PBEsol, of the electrons alone, at long wavelengths gives LiGaTi2O6 [Cm] a n of 2.236 and a birefringence δ of 0.432.